Compound & System & Theory & Remark & d$_{avg}$ of the bonds involved in the stretching mode [Å] & Cartesian force constant of the bonded pair projected onto the bond axis [eV/Å²] \\
\hline
α-cristobalite SiO2(101) with 4.9 single silanols per nm² & band of the O-H stretch of OH bonded to Si (one mode per cell) at the reacting site after the step O-SiMe3* + SiH2Cl2 → O-SiH2Cl* + SiMe3Cl (earlier: SiMe3(NMe2) binds at O-H and loses NMe2 as HNMe2), 1.6 nm² cell & r2SCAN+rVV10 & the product may have lower forms & 0.960 & 50.3 \\